First-principles data

CsSrIrH6 [F-43m] was studied in PBEsol, where its Poisson's ratio (Hill average) equals 0.435.